* cubic In2O3, S replacing O (S_O), charge +1, spin 1/2, about C1 symmetry, nucleus: O with 4 In at 2.13 to 2.26 Å, 3.12 Å from the atom with the most spin: DD-PBE0 on HSE06 geometries (remark: this charge is never the stable one) isotropic part of the ¹⁷O hyperfine tensor -14.4 MHz, ¹⁷O axial hyperfine parameter b with A∥ = a + 2b -7.74 MHz, nuclear quadrupole coupling constant of ¹⁷O -2.06 MHz, Voronoi spin population of the atom 0.045 electrons
* Σ67 (776)[1-10] symmetric tilt grain boundary in bcc Mo: r2SCAN + Landauer transport (remark: this method missed its lab check; may not be converged) areal resistance 0.779 fΩ m², mean electron reflection probability 48.5 %, Landauer G/A 0.6231 ×10¹⁵ S/m²
* amorphous InGaZnO4, O atom (bonded to 1 In, 1 Ga and 2 Zn; 2.89 Å from the defect) at interstitial H (charge +1; as a hydroxyl; nearest metals In at 2.5 Å, Ga at 2.6 Å, Ga at 2.7 Å, Zn at 2.7 Å and In at 3.0 Å): LAK on r2SCAN geometries (remark: such values missed their lab check; a learned potential made the glass) electric quadrupole coupling constant C_Q of the O-17 nucleus 1.72 MHz
* SiF2 adsorbed on Si(111), with one H on each top Si atom, coverage 0.87 per nm², intact: r2SCAN+rVV10 substrate deformation energy E_def,sub 0.04 eV, distortion energy of the adsorbate, E_dist,ads 0.01 eV, interaction term of the adsorption energy, with adsorbate and surface in their deformed geometries -0.34 eV, nonlocal dispersion component of E_ads -0.14 eV, change in vibrational zero-point energy (ZPE) due to adsorption 0.02 eV, harmonic wavenumber of the highest-frequency adsorbate mode 817 cm⁻¹
* decomposition of surface-bound PF2O to surface-bound PFO and fluorine adatom on Ru(0001): RPBE//rev-vdW-DF2 (remark: not checked against measurements) reaction energy with each species adsorbed separately 0.22 eV
* amorphous Si3N4 with 4.3 NH2 and 4.3 NH per 100 Å² of surface, Hf(NO3)4 adsorbed, 1.16 nm² of surface per supercell: transition-state theory on r2SCAN+rVV10 (remark: not checked against measurements; one patch of a glass that a learned potential made; the slab has a lower form) Arrhenius desorption activation energy of the intact molecule at 250 °C 1.76 eV, log10(A_des / s⁻¹) for molecular desorption at 250 °C 19.7, log10(k_des/s⁻¹) for molecular desorption at 150 °C -1.4, log10(k_des/s⁻¹) for molecular desorption at 250 °C 2.7, log10(k_des/s⁻¹) for molecular desorption at 350 °C 5.4, log10(k_des/s⁻¹) for molecular desorption at 450 °C 7.3
* gas-phase reaction Zr(N(CH3)2)3Cp → ZrH(N(CH3)2)2Cp + CH3NCH2: transition-state theory on ωB97M(2)//PBE0-D3(BJ) with Lindemann falloff (remark: the same calculation in ωB97M-V missed its lab check on main-group rates; the saddle lies below the separated products) log10 k(T, p) in s⁻¹ for T = 300 °C, p = 100 Pa, bath gas N2 -4.1
* polar orthorhombic (Pca21) HfO2 with B on 12.5% of the cation sites and compensating vacancies on 3.12% of the O sites, stress-free, one quasi-random Hf28B4O62 cell: r2SCAN+rVV10 average QTAIM atomic charge of B 2.42 e, average QTAIM atomic charge of Hf 2.73 e, average QTAIM atomic charge of O -1.39 e
* gas-phase dissociative ionization e⁻ + AlBr3(SMe2) → AlBr2(SMe2)⁺ + Br + 2 e⁻: r2SCAN-D4//ωB97X-D3(BJ) (remark: not checked against measurements) thermodynamic threshold energy at 0 K 10.45 eV
* monoclinic HfO2 (space group P21/c, #14), Nb replacing Hf complexed with a vacancy on the O sublattice (Nb_Hf–V_O), 3-fold Hf-coordinated O site, mean distance 2.08 Å, total magnetic moment 1 μB for q = -2 and 2 μB for q = -3, metastable configuration for q = -2: HSE (remark: a lower electronic state was found; the spin is unsure; the host also self-traps holes; such energies were too low in their lab check) vertical emission energy for radiative hole capture at charge state -3 4.54 eV
* H at the fcc Ir Σ5 (310)[001] symmetric tilt GB, Γ = 1/0.94 atoms/nm²: r²SCAN (remark: this method missed its lab check) E_seg at the most stable segregation site, relative to an interstitial site in bulk Ir (negative if bound) -0.82 eV
* gas-phase reaction ReCp(CO)2(NH3) → ReCp(CO)2 + NH3: ωB97M-V//PBE0-D3(BJ) in PySCF (remark: not checked against measurements) DH_298 (bond dissociation enthalpy) 153.8 kJ mol⁻¹
* the reaction Ti(N(CH3)2)* → Ti(CH3NCH2)* + H* on Al-terminated Al3Ti(110): harmonic transition-state theory on r2SCAN+rVV10//rev-vdW-DF2 (remark: the same calculation in rev-vdW-DF2 missed its lab check on barriers; the barrier may be too low, as DFT didn't follow the whole path) log10 kb (s⁻¹ per site, unit coverages) at 300 °C 7.0
* a Si vacancy near the interface of Si3N4 on Si(001), 3.8 Å into the Si from interface 2, at a site bonded to 4 Si: HSE (remark: one site in one model; one charge is only metastable; a nearby site is lower; a lower state of another sort isn't counted; includes a wider rearrangement of the stack; not converged with the cell's size; this method missed its lab check) vertical transition level relative to the Si valence band maximum, q = +2 → +1 -0.23 eV, Franck-Condon relaxation energy in charge state +1 after the vertical transition from +2 0.09 eV, configuration coordinate displacement ΔQ for the +2/+1 transition 1.4 amu^½ Å
* Cu segregant at the Ti-terminated Mo(110)/TiN(111) coincidence interface, substituting on the most compressed Mo site, one solute atom per 0.98 nm², matched at 14:13 surface cells, rotated by 0.8°, TiN strained by 0.2% and -2.7%: r²SCAN (remark: not checked against measurements; an idealized interface, with no sites tried inside the TiN) E_seg relative to a substitutional site in bulk Mo (negative if bound) 0.17 eV
* clean Si-Co-Si trilayer-terminated CoSi2(111), Ta atom (in Cl3Ta; bonded to 3 Cl, and to 4 Si and 3 Co of the surface) of reacted TaCl5 (split into Cl3Ta (on Co and Si), Cl (on Si) and Cl (on Co and Si)), surface coverage 0.91 nm⁻²: r2SCAN+rVV10 (remark: other products may be lower) height h above the top non-H atom of the adsorbate-free slab 1.1 angstrom